First-principles data

PdPtSTe (R3m) was studied in r2SCAN meta-GGA, where its DOS near E_F (about ±0.2 eV) equals 0.527 states/eV per atom and its mean Fermi velocity ⟨v_F⟩ equals 6.455 10⁵ m/s.
Nb₃W₂Mo (P3m1) was studied in DFT (PBE), where its DOS near E_F (about ±0.2 eV) equals 0.650 states/eV per atom.
TiNbGe₄(110) surface (F222) (4.3 Å film) was studied in DFT-LDA, where its DOS near E_F (about ±0.2 eV) equals 0.555 states/eV per atom.
Within WC, a (111) slab of elemental iron (about 8 Å thick, with Co for the outermost Fe) is found to have a DOS near E_F (about ±0.2 eV) of 1.569 states/eV per atom, a spin polarization near E_F of 10.31 % and a largest local magnetic moment (spin contribution) of 1.482 Bohr magnetons.
The (001) surface of ReCoSi2 (P21) (14.0 Å film) was studied in DFT (PBE), where its DOS near E_F (about ±0.2 eV) equals 0.597 states/eV per atom.
Within r2SCAN meta-GGA, PdPtSi₂ (Pmn2₁) is found to have a DOS near E_F (about ±0.2 eV) of 0.254 states/eV per atom.
Ni₃Bi₄(001) surface (C2/m) (16.6 Å film) was studied in DFT (PBE), where its DOS near E_F (about ±0.2 eV) equals 0.562 states/eV per atom.
The (010) surface of Pt3Se4Te2 (C2/m) (3.9 Å film) was studied in r2SCAN+rVV10, where its DOS near E_F (about ±0.2 eV) equals 0.156 states/eV per atom.
The (001) face of osbornite (titanium mononitride) (12.7 Å film) was studied in DFT (PBE), where its DOS near E_F (about ±0.2 eV) equals 0.367 states/eV per atom.
Within DFT (PBEsol), Ta₂NbRu₃(110) surface (P4/mmm) (8.6 Å film) is found to have a DOS near E_F (about ±0.2 eV) of 0.620 states/eV per atom.
Within DFT (PBEsol), ZnPbNP (P3m1) is found to have a DOS near E_F (about ±0.2 eV) of 0.350 states/eV per atom and a mean Fermi velocity ⟨v_F⟩ of 3.600 10⁵ m/s.
Au₃CuSn₄(100) surface (C2/m) (16.1 Å film) was studied in PBEsol+D3(BJ), where its DOS near E_F (about ±0.2 eV) equals 0.440 states/eV per atom.